clean AlAs(110), band of the C-C stretch of CH3 bonded to C (mixed with the rock of CH3 bonded to C; the higher in wavenumber of 2 such; 2 modes per cell) at the reacting site after the step AsH2C(CH3)3(g) → AsHC(CH3)3* + H* (at two bonded surface atoms (bare Al and bare As)), 1.4 nm² cell by r2SCAN+rVV10 (remark: not checked against measurements; the product may have lower forms) -> infrared intensity I⊥ (per cell, field perpendicular to the surface plane) 0.9 km/mol
gas-phase abstraction reaction (EtCp)Rh(CO)2 + CH3 → Rh(cyclo[C(CHCH3)CHCHCHCH])(CO)2 + CH4 by transition-state theory with Eckart tunneling on ωB97M-V//ωB97X-D3(BJ) (remark: not checked against measurements) -> log10 of the high-pressure-limit rate constant (cm³ molecule⁻¹ s⁻¹) at 100 °C -18.1, log10 of the high-pressure-limit rate constant (cm³ molecule⁻¹ s⁻¹) at 200 °C -17.2, log10 of the high-pressure-limit rate constant (cm³ molecule⁻¹ s⁻¹) at 300 °C -16.5, log10 of the high-pressure-limit rate constant (cm³ molecule⁻¹ s⁻¹) at 400 °C -15.9